Calculated properties

formula; system; theory; remark; principal ¹⁷⁷Hf hyperfine value (smallest in size) [MHz]; principal ¹⁷⁷Hf hyperfine value (middle in size) [MHz]; principal ¹⁷⁷Hf hyperfine value (largest in size) [MHz]
baddeleyite-type hafnium oxide; indium substitutional on hafnium paired with a vacancy on the oxygen sublattice, charge -2, spin 1/2, on the O site with 3 Hf at a mean 2.08 Å, about C1 symmetry, nucleus: Hf with 7 O at 2.04 to 2.26 Å, 3.57 Å from the atom with the most spin; HSE06 hybrid DFT; "hardly checked against measurements for such a metal; the orbital term is left out, and may be large; the isotropic part lacks core polarization"; 9.50; 10.5; 10.6